DFT results

formula & space group & theory & remark & highest-frequency Γ mode without LO–TO splitting [cm^-1] \\
\hline
MoYRa$_2$O$_6$ & Fm$\bar{3}$m & PET-MAD-S 1.6 (machine-learned potential) & without LO-TO splitting & 654 \\
Zr$_2$Hf$_6$N & Fm$\bar{3}$m & MACE-MPA-0 (machine-learned potential) & without LO-TO splitting & 458 \\
PdCsO$_6$I & P312 & MACE-MPA-0 (machine-learned potential) & without LO-TO splitting & 586 \\
Pd2SnSe3 & P-3m1 & PET-OMat-S (machine-learned potential) & without LO-TO splitting & 226 \\
MgZn4Se5 & I-4 & DFT-PBEsol & without LO-TO splitting & 285 \\
In2HfSe3 & P21/m & rVV10 & without LO-TO splitting & 184 \\
Ti$_5$C$_4$O & Immm & DFT-PBEsol & without LO-TO splitting & 677 \\
Al$_2$B$_2$P$_3$As & P3m1 & PET-MAD-S 1.6 (machine-learned potential) & without LO-TO splitting & 731 \\
AgZrHfMg & P4mm & DFT-PBEsol & without LO-TO splitting & 229 \\
Ag$_4$Au$_4$Pt & I4/mmm & EAM (force field) & without LO-TO splitting & 169 \\
SnCu$_2$S$_2$Se & Cmc2$_1$ & PET-OMat-S (machine-learned potential) & without LO-TO splitting & 321 \\
SrSn5 & Immm & PET-MAD-S 1.6 (machine-learned potential) & without LO-TO splitting & 142 \\